Computed values

At the GGA-PBEsol level, Ca3La4 (#139) shows an elastic stiffness constant C33 of 33.36 GPa, an elastic stiffness constant C44 of 18.97 GPa, a Poisson's ratio (Voigt–Reuss–Hill average) of 0.267, an isotropic aggregate VP of 3.010 km s⁻¹, a polycrystalline transverse sound velocity of 1.697 km s⁻¹ and a ΘD (elastic) of 168.8 K. According to HSE, the (010) surface plane of Pd5Sn (#12) (8.0 Å thick layer) (remark: doubtful: it includes the strain energy of another functional's geometry) has a surface energy σ of 1.40 J m-2. According to r2SCAN+SOC, a neutral Al vacancy (next to 3 As and 3 P) in GaAl6P3As4 (#2) (periodic cell with 28 atoms) has a near-Fermi-level density of states (DOS, window half-width ≈ 0.4 eV) of 0.391 states/eV per atom. According to r2SCAN+D3(BJ), the neutral O self-interstitial in LiIrBi2O6 (#146) (relative to the pure elements, supercell of 30 atoms) has a formation energy of 1.08 eV. At the HSE12s level, Sb substituting for Nb in cubic perovskite BaNbO3 (Pm-3m) (1 in 8) (remark: doubtful: the k-mesh, or the interpolation on it, may be too coarse) shows a near-Fermi-level density of states (DOS, window half-width ≈ 0.4 eV) of 0.243 states/eV per atom. At the SOGGA level, an In atom occupying an Al lattice site (next to 4 N) in Al5N4As (#8) (1 out of 15) shows a ΔE_sub of 2.79 eV. At the HSE level, a neutral H interstitial defect in LaAl3Ge2 (#194) (relative to the pure elements, supercell of 48 atoms) (remark: doubtful: it includes the strain energy of another functional's geometry) shows a formation energy of 0.09 eV. According to PBE0, a neutral P vacancy (4-fold site) in K2P3 (#69) (periodic cell with 30 atoms) has a computed largest energy gap near the Fermi level of 1.411 eV, a computed HOMO-LUMO gap of 1.411 eV, a net μ_spin per cell of 1 Bohr magnetons and a highest spin moment of any atom of 0.138 Bohr magnetons. At the GGA-PBEsol level, a neutral In interstitial in Cr4InGeC2 (P-6m2) (32-atom cell) shows a near-Fermi-level density of states (DOS, window half-width ≈ 0.4 eV) of 0.840 states/eV per atom, a near-EF spin polarization of -0.06 %, a net μ_spin per cell of 0.641 Bohr magnetons and a highest spin moment of any atom of 0.350 Bohr magnetons. According to r²SCAN, neutral antisite Ag on the Te sublattice (next to 1 Ag and 3 Pt) in Pt3Ag3Te8 (#166) (relative to the pure elements, supercell of 28 atoms) has a formation energy of 1.48 eV. At the HSE level, Au2Bi3 (#194) shows a near-Fermi-level density of states (DOS, window half-width ≈ 0.4 eV) of 0.334 states/eV per atom. At the PET-MAD-S 1.6 (machine-learned potential) level, Mg4Pd5Au (P4/mmm) (remark: doubtful: the cell is unstable against strain in DFT) shows a K0 of 99 GPa. According to HSE, a neutral Si vacancy in CaAl2Si2 (#194) (periodic cell with 30 atoms) has a near-Fermi-level density of states (DOS, window half-width ≈ 0.4 eV) of 0.199 states/eV per atom. At the HSE level, Ta substituting for W in VWCr2 (P4/mmm) (1 in 8) shows a near-Fermi-level density of states (DOS, window half-width ≈ 0.4 eV) of 0.508 states/eV per atom. According to LDA, Sb substituting for Pb (site 4 of 4) in MgPb4S2Se3 (Cm) (1 in 12) (remark: doubtful: it includes the strain energy of another functional's geometry) has a ΔE_sub of 1.41 eV. At the r2SCAN+D3(BJ)-ATM level, the (11-20) surface plane of InGaF6 (#148) (7.8 Å thick layer) shows a valence band maximum below the vacuum level of 10.07 eV.